Compound & Space group & Theory & Result \\
\hline
ZrTeO4F2 & P1 & r²SCAN & bulk modulus B 36 GPa \\
PdCl2 (palladium(II) chloride) & C2/c & r2SCAN+rVV10 & magnetic moment 0.00 μB per atom \\
KAuBr2 & I4/mcm & r2SCAN+rVV10 & bulk modulus B 17 GPa \\
UO2Br2 (uranyl bromide) & Pnma & r²SCAN & magnetic moment 0.00 μB per atom \\